monoclinic HfO2 (P21/c)
functional: HSEsol
calculated E_gap: 5.5 eV
lab value: band gap = 5.8 eV (monoclinic)

B2 ZrCu
functional: PBE+SOC
calculated E_gap: 0.0 eV